SiHMe3 adsorbed on bare bixbyite Y2O3(111), non-dissociative adsorption, θ = 0.52 nm⁻² by rev-vdW-DF2//r²SCAN+rVV10 (remark: not checked against measurements; at best metastable, as a reacted form is lower in r2SCAN+rVV10) => adsorption energy (negative if bound) -0.78 eV
ordered Hf<sub>0.5</sub>Zr<sub>0.5</sub>O<sub>2</sub> (Pc, No. 7), aluminum–lanthanum complex (Al<sub>Zr</sub>–La<sub>Hf</sub>), polar orthorhombic phase, Hf and Zr in alternate (001) planes, charge -1, spin 1/2, about C1 symmetry, nucleus: O with 1 O at 2.11 Å, 1 Zr at 2.12 Å and 2 Hf at 2.13 to 2.17 Å, 2.11 Å from the atom with the most spin by DFT-HSE06 (remark: this charge is never the stable one) => principal ¹⁷O hyperfine value (smallest in size) 2.24 MHz, principal ¹⁷O hyperfine value (middle in size) 3.05 MHz, principal ¹⁷O hyperfine value (largest in size) -226 MHz, core-polarization part of the isotropic ¹⁷O hyperfine coupling 65.2 MHz
hydrolysis of the Si–F bond in Si(SiH<sub>3</sub>)<sub>3</sub>–F (a cluster model of halogen-etched silicon) in aqueous solution, +4 explicit H2O, pure H2O, associative by PBE0-D3(BJ)/SMD//B3LYP-D4 (remark: this method missed its lab check) => Gibbs energy of the reactant complex relative to the separated reactants (25 °C) 25.9 kJ/mol, Gibbs energy of the first intermediate relative to the separated reactants (adduct, 25 °C) 38.2 kJ/mol, Gibbs energy of the second intermediate relative to the separated reactants (adduct, 25 °C) 75.1 kJ/mol, Gibbs energy of the product complex relative to the separated reactants (25 °C) 25.1 kJ/mol
amorphous SiO<sub>2</sub> surface with 4.1 OH groups per nm², band of the Si-O stretch of OH bonded to Ru and Si (one mode per cell) at the reacting site before the step O-H* + O-Ru(EtCp)* → (O)2Ru* + EtCpH (earlier: Ru(EtCp)(dmpd) binds at O-H and loses dmpd as Hdmpd; dmpd = 2,4-dimethylpentadienyl), slab model with a cell area of 1.5 nm² by r²SCAN+rVV10 (remark: such values missed their lab check in r2SCAN+rVV10; one small patch, and a learned potential made the glass) => harmonic wavenumber 868 cm-1, harmonic wavenumber with D in place of H 862 cm-1
rhombohedral perovskite lanthanum aluminum oxide, gold atom occupying a lanthanum lattice site, chemical potentials referenced to the elemental phases by rev-vdW-DF2 with HSE06 band edges (remark: not checked against measurements) => formation energy with Fermi level in mid gap 9.55 eV, most stable charge with Fermi level in mid gap -2 e
amorphous In-Ga-Zn oxide (In:Ga:Zn = 2:1:2), O atom (bonded to 1 In and 3 Zn at 1.95 to 2.22 Å), defect-free, quenched sample 5 by DFT-r2SCAN (remark: such values missed their lab check; a learned potential made the glass) => quadrupole coupling C_Q of ¹⁷O -1.38 MHz, field-gradient asymmetry η 0.59
non-crystalline Ga<sub>2</sub>O<sub>3</sub>, Ga atom (bonded to 4 O; 3.10 Å from the defect) at an O vacancy holding one H (charge +1; as H on metal; the missing O was bonded to 3 Ga; nearest metals Ga at 1.8 Å, Ga at 2.2 Å, Ga at 2.3 Å, Ga at 3.1 Å and Ga at 3.6 Å) by DFT-r2SCAN (remark: such values missed their lab check; a learned potential made the glass) => quadrupole coupling C_Q of ⁷¹Ga -12.2 MHz, field-gradient asymmetry η 0.73
Si(001)-(2×1) with SB steps having rebonded edges and H passivation away from the reaction site, reaction Br* + H* → HBr(g) (recombinative desorption) at the two atoms of the upper terrace's last dimer (Si-Br and Si-H), 4.73 nm² simulation cell by HSE06-D3(BJ)//r²SCAN+rVV10 (remark: not checked against measurements; a structure isn't fully relaxed) => reaction energy (to the separated products) 3.01 eV
zero-bias junction of FE HfO<sub>2</sub>(001) (Pca2_1) with Ti-terminated TiN(111) on both sides, 8 cation planes thick, rock-salt TiN strained to fit the film, abrupt single-domain model, polarization counted from cubic fluorite, with 1/2 O added for each outermost cation at its top interface by r²SCAN+rVV10 (remark: not checked against measurements; such voltages were far off in lab checks, mostly with the wrong sign) => built-in voltage (top electron barrier minus bottom, at zero displacement field) -0.28 V
α-aluminium oxide, zinc–hydrogen complex (Zn<sub>Al</sub>–H<sub>i</sub>), charge +1, spin 1/2, about C1 symmetry, nucleus: Zn with 4 O at 1.83 to 2.23 Å and 1 H at 2.03 Å, part of the defect, 2.59 Å from the atom with the most spin by DFT-HSE06 => quadrupole coupling eQVzz/h of ⁶⁷Zn 46.9 MHz, field-gradient asymmetry η 0.59, net spin on the atom (in its Voronoi cell) 0.008 electrons, net s spin on the atom (in its PAW sphere) -0.002 electrons, net p spin on the atom (in its PAW sphere) -0.003 electrons, net d spin on the atom (in its PAW sphere) 0.012 electrons
hexagonal La2O3 (P-3m1), C on O's site, net spin 2 μB at charge +2 and 1 μB at charge +1 by HISS (remark: one charge is never the lowest (negative U); such values missed their lab check) => emission width at 0 K (electron capture at charge +2) 0.46 eV
AlN<sub>2</sub>Ti (I4<sub>1</sub>/amd, No. 141), He<sub>i</sub> diffusion, in a 1 bar helium atmosphere, along [001] where transport is fastest, solute assumed to remain dilute and form no compounds by r²SCAN+rVV10 + harmonic transition-state theory on rescaled r²SCAN geometries and vibrations (remark: not checked against measurements) => log10 of the permeability in atoms/(m s) (100 °C) -58.7, log10 of the permeability in atoms/(m s) (400 °C) -25.5, log10 of the permeability in atoms/(m s) (800 °C) -10.0
GaAs (gallium(III) arsenide), vanadium atom occupying a gallium lattice site, charge 0, spin 1, about Td symmetry, nucleus: As with 3 Ga at 2.45 to 2.46 Å and 1 V at 2.47 Å, 2.47 Å from the atom with the most spin, mean of 4 alike by DD-PBE0 on HSE06 geometries (remark: the isotropic part lacks core polarization) => isotropic ⁷⁵As hyperfine coupling a -43.9 MHz, axial ⁷⁵As hyperfine coupling b (A∥ = a + 2b) -7.48 MHz
cerium-doped c-SrTiO<sub>3</sub> (Pm-3m) (Ce on 6.25% of Ti sites, 1.0×10²¹ Ce atoms per cm³), without spin-orbit coupling, periodic arrangement of neutral dopant atoms, undoped bulk r2SCAN cell dimensions by LAK on r²SCAN geometries (remark: not checked against measurements; forms that distort the whole host were lower) => shift on doping of the lowest level into which the conduction band edge splits 0.058 eV, spectral weight of the lowest level into which the conduction band edge splits 76 %, shift on doping of the second-lowest level into which the conduction band edge splits 0.370 eV, spectral weight of the second-lowest level into which the conduction band edge splits 20 %
gaseous YCp2H, name: bis(cyclopentadienyl)hydridoyttrium by binary-encounter-Bethe (BEB) theory on Hartree-Fock orbitals with an ωB97M-V threshold (remark: not checked against measurements) => electron-impact ionization rate coefficient (Maxwellian electrons, kT = 2 eV) 1.4e-15 m³/s, electron-impact ionization rate coefficient (Maxwellian electrons, kT = 3 eV) 8.8e-15 m³/s, electron-impact ionization rate coefficient (Maxwellian electrons, kT = 5 eV) 4.6e-14 m³/s, electron-impact ionization rate coefficient (Maxwellian electrons, kT = 10 eV) 2e-13 m³/s
threefold-coordinated Si atom with one dangling bond and three Si neighbours, near the interface between HfSiO<sub>4</sub> and Si(001), 0.5 Å into the Si from interface 2, the lower (001) face of Si against HfSiO4, total charge 0, reaction: Si-H + H2O → Si-OH + H2 by RPBE (remark: one path at one site in one model; not checked against measurements) => energy of the initial state relative to the neutral passivated site alone and H2O in the gas 0.56 eV, energy of the transition state relative to the neutral passivated site alone and H2O in the gas 1.72 eV, energy of the final state relative to the neutral passivated site alone and H2O in the gas 0.04 eV
Ge impurity at the Σ9 (221)[1-10] symmetric tilt grain boundary in body-centered cubic Mo, segregation site: most compressed Mo, boundary area per solute atom = 0.89 nm² by DFT-r2SCAN (remark: this method missed its lab check) => segregation energy from a substitutional site in bulk Mo (negative if bound) -1.28 eV
Ti<sub>2</sub>N (dititanium nitride) (P4<sub>2</sub>/mnm, No. 136), Cl<sub>i</sub> diffusion, in its stable configuration Cl displaces N and occupies its site, along [001], where diffusion is fastest, HCl and H<sub>2</sub> partial pressures of 1 bar each, dilute limit assumed, compound formation neglected by r²SCAN+rVV10 + harmonic transition-state theory on rescaled r²SCAN geometries and vibrations (remark: not checked against measurements; the lowest interstitial has a host atom off its site, which may take a high barrier to reach; in the undisturbed crystal it would dissolve less, bind to vacancies more strongly and perhaps move faster; one saddle of the network is mostly a move of host atoms, with an assumed prefactor; reaching this path from the most stable site may cost more) => log10 of the permeability in atoms/(m s) (100 °C) -18.6, log10 of the permeability in atoms/(m s) (400 °C) -2.9, log10 of the permeability in atoms/(m s) (800 °C) 4.4
amorphous Ga-Zn oxide (Ga:Zn = 5:1), Ga atom (bonded to 4 O; to 5 O without the defect; 2.19 Å from the defect) at an O vacancy holding two H (charge +2; as one H on metal and a hydroxyl; the missing O was bonded to 3 Ga; nearest metals Ga at 1.8 Å, Ga at 2.0 Å, Ga at 2.2 Å, Ga at 3.1 Å and Zn at 3.6 Å) by DFT-r2SCAN (remark: such values missed their lab check; a learned potential made the glass) => quadrupole coupling C_Q of ⁷¹Ga -21.3 MHz, field-gradient asymmetry η 0.73
amorphous phase of In-Ga-Zn-O with 5:1:3 cation stoichiometry, O atom (bonded to 3 In and 1 Zn; 3.97 Å from the defect) at interstitial H (charge -1; as a hydroxyl; nearest metals Zn at 2.6 Å, Zn at 2.6 Å, In at 2.6 Å, In at 2.6 Å and Ga at 2.7 Å) by DFT-r2SCAN (remark: not checked against measurements; a learned potential made the glass; metals trap two of the electrons, and in HSE06 such forms are almost never as stable as charge +1; includes a lasting rearrangement of the glass; without the cell's charged background, about 0.2 eV higher per unit of positive charge; with the core hole its sign may differ) => initial-state O 1s binding-energy shift (relative to its element's mean in the defect-free film) 0.07 eV, initial-state O 1s binding-energy shift (relative to the same atom without the defect) 0.12 eV
reaction SiH4* → SiH3* + H* on Si-terminated PtSi(011) (axes b < a < c) precovered with 3.8 CH3 per nm², periodic surface cell of 1.58 square nanometres by rev-vdW-DF2 => Si-H distance in the transition state (breaking bond) 1.69 Å, magnitude of the transition state's imaginary frequency (rigid slab) 275 cm-1, net Bader charge on the adsorbate in the transition state -0.23 e, zero-point correction to the forward barrier -0.04 eV
iPr-amd* + HCOOH* → HiPr-amd* + HCOO* on the Co(0001) surface, HiPr-amd: N,N'-diisopropylacetamidine, iPr-amd: N,N'-diisopropylacetamidinate by harmonic transition-state theory on optB88-vdW//rev-vdW-DF2 (remark: the same calculation in rev-vdW-DF2 missed its lab check on barriers) => log10 of the forward rate constant in s⁻¹ (200 °C, per site at unit coverages) 9.2, log10 of the forward rate constant in s⁻¹ (300 °C, per site at unit coverages) 9.7, log10 of the forward rate constant in s⁻¹ (400 °C, per site at unit coverages) 10.0, log10 of the backward rate constant in s⁻¹ (300 °C, per site at unit coverages) 7.1
Cl⁻ + MoO<sub>2</sub>Cl·THF channel in gas-phase DEA to the adduct MoO<sub>2</sub>Cl<sub>2</sub>·THF, thf: tetrahydrofuran by ωB97M-V//ωB97X-D3(BJ) (remark: not checked against measurements) => thermochemical threshold energy at 0 K -0.32 eV
monolayer WS2 on a polar monolayer of CuBiP2S6, 2×2 on 1×1 cells, the polar layer strained to fit, the polar layer's dipole towards WS2, which lies on its side with the Cu by rev-vdW-DF2 (remark: not checked against measurements; this method probably binds layers somewhat too strongly) => interlayer binding energy 17.88 meV/Å²
Zr in place of one Ir atom 0.8 Å below the Si-terminated IrSi(011) surface, axes b < a < c by BEEF-vdW on rescaled rev-vdW-DF2 geometries (remark: the same calculation in rev-vdW-DF2 missed its lab check on pure metals; reference state: a whole plane shifted sideways, so it may depend on the slab's size) => segregation energy (from the like site 3.5 Å deep, negative if this site is favored) -0.07 eV
short-circuited RuAl(110)/Hf<sub>0.5</sub>Zr<sub>0.5</sub>O<sub>2</sub>(001)/RuAl(110) capacitor with a ferroelectric Pca2_1 film, 8 cation planes thick, ordered alloy, CsCl-type RuAl strained to fit the film, abrupt single-domain model, polarization counted from cubic fluorite, with 1 O removed for each outermost cation at its top interface, polarized away from the top interface by r²SCAN+rVV10 (remark: not checked against measurements) => out-of-plane zero-field polarization of the structure in the film's middle (counted from cubic fluorite) 56.6 μC/cm², electric displacement field in the film's middle 57.3 μC/cm², out-of-plane strain in the film's middle (relative to the bulk at the same in-plane lattice) -0.2 %, mean out-of-plane polar cation-anion offset in the bulk 0.29 Å
amorphous Si<sub>2</sub>N<sub>2</sub>O slab with 1.7 NH<sub>2</sub>/nm², 3.4 OH/nm² and 3.4 NH/nm² on its surface, O atom (bonded to C, and to Si of the surface) of intact adsorbed hexafluoroacetylacetone (enol), surface concentration Γ = 0.85 nm⁻² by r²SCAN+rVV10 (remark: one small patch, and a learned potential made the glass; the surface is metastable, as it has a lower form; at best metastable, as a reacted form is lower) => bond length O-C 1.32 Å, bond length O-Si (to the surface) 1.81 Å, height above the adsorbate-free surface's top heavy atom -0.6 Å
Si (Fd-3m) with Cd on 0.781% of the Si sites (3.9×10²⁰ cm⁻³), periodic array of neutral dopants, at the undoped r2SCAN lattice, no spin-orbit coupling by LAK on r²SCAN geometries (remark: not checked against measurements) => calculated band gap of the undoped host 1.136 eV
GaN(10-10) surface with one terminal Ga-F bond per top-layer Ga and one terminal N-H bond per top-layer N, etch step *GaF + HCl(g) → *GaF-Cl + H (on 1 N) (HCl splitting its H-Cl bond), lateral cell size: 0.99 nm² by r²SCAN+rVV10 => change in the cell's outward dipole (with the products adsorbed, from the surface before the step) 0.14 e Å
amorphous In-Ga-O with In:Ga = 1:1, In atom (bonded to 5 O at 2.04 to 2.36 Å), pristine structure from quench run 6 by DFT-r2SCAN (remark: such values missed their lab check, which had only other elements; a learned potential made the glass; the sign means little, as η is near 1) => quadrupole coupling C_Q of ¹¹⁵In 261 MHz, field-gradient asymmetry η 0.93
zinc-blende Ge<sub>0.5</sub>Si<sub>0.5</sub> (F-43m, No. 216), cerium atom occupying a germanium lattice site by DD-RSH-CAM (remark: a charge may not be stable; not converged with the cell's size; less sure for a partly filled d or f shell; not checked against measurements) => transition level above valence band (+1/0) 0.32 eV, transition level below conduction band (+1/0) 0.69 eV, transition level above valence band (0/-1) 0.36 eV, transition level below conduction band (0/-1) 0.64 eV
reaction Ti(CH3)(NH3)Cp2* → Ti(NH3)Cp2* + CH3* on N/Ti-terminated TiN(100) by r²SCAN+rVV10//rev-vdW-DF2 (remark: the same calculation in rev-vdW-DF2 missed its lab check; only an estimate, as no saddle converged) => activation barrier from the adsorbed reactant 0.60 eV